crystal	space group	functional	m_h* (harmonic average over directions) [m0]
Ba₄SbTe₂I	I4/mmm	mBEEF	0.512